Simulation summary

formula & symmetry & method & hole mass (harmonic mean over directions) [m_e] \\
\hline
lithium aluminum selenide & R3m, #160 & PBEsol & 0.629 \\
trigonal In$_2$ScN$_3$ & P3m1 & PBEsol & 0.425 \\